| compound | symmetry | system | theory | remark | net magnetic moment [μB/atom] | observed |
|---|---|---|---|---|---|---|
| EuNi2Ge2 | I4/mmm, no. 139 | -1.5% uniaxial strain parallel to [110] | PBE | - | 1.38 | - |
| Fe2Pt3Pd3 | P-4m2 | - | PBEsol | - | 1.08 | - |
| Gd6Fe7Pt16 | Fm-3m, no. 225 | - | PBE+U | - | 1.00 | - |
| VBr2 | P-3m1, no. 164 | - | LDA | not the ground state | 1.00 | - |
| Rb3KCr2O5 | C2/c | - | PBE+U | - | 0.00 | - |
| VNF | Cmmm | - | PBE | not the ground state | 0.33 | - |
| ErZnPb | F-43m | +3% biaxial strain in the (001) plane | LDA | not the ground state | 0.74 | - |
| Be12Cr | I4/mmm, no. 139 | - | r2SCAN+rVV10 | - | 0.15 | saturation moment per atom = 0.023 μB (Mn12Th type) |